Simulation summary

MS2 run on ordered Hf0.5Ti0.5O2 (I41/a, tetragonal) (remark: doubtful: it includes the strain energy of another functional's geometry) finished: energy of mixing from HfO2 and TiO2 in the P42/nmc structure = -60.78 meV/atom